- MnSnOCl2 (space group Cmcm): r2SCAN+U+rVV10 hole mass (along c) 1.1 m_e, hole mass (along b) 2.3 m_e, hole mass (along a) 3.8 m_e
- ErNi2Ge2 (space group I4/mmm): r2SCAN reflectance (450 nm) 40 %, reflectance (550 nm) 38 %, reflectance (633 nm) 43 %, reflectance (650 nm) 46 %
- Np2O5Cl4 (space group P-1): HSE06 calculated least direct gap 2.27 eV, calculated band gap with spin-orbit coupling 1.76 eV, calculated least direct gap with spin-orbit coupling 1.76 eV
- BiCdO2I (space group P2_1/m): r2SCAN+rVV10 electron density of states mass 0.64 m_e, effective density of conduction states at 300 K 1.3e+19 per cm³, distance to the next conduction band 1.24 eV, hole mass 1.6 m_e, hole density of states mass 1.8 m_e, effective density of valence states at 300 K 5.9e+19 per cm³